crystal; space group; functional; calculated band gap [eV]
rhombohedral K2Sn2O3; -; DFT-HSE06; 1.78
orthorhombic Bi2SiO5; Cmc2_1, orthorhombic; G0W0 with spin-orbit coupling; 4.17